Computed values

hexagonal SiC in P63mc, No. 186, Si on C's site at the triple Shockley stacking fault (5,3) on (0001), 4H stacking, Zhdanov numbers ordered toward the Si-polar face, net charge 0, vs. its bulk k site by PBEsol on rescaled r2SCAN geometries (VASP) (remark: not checked against measurements) => site energy (0.9 Å from the fault's middle towards the cation face, in cubic stacking) 0.006 eV, site energy (1.6 Å from the fault's middle towards the anion face, in cubic stacking) 0.040 eV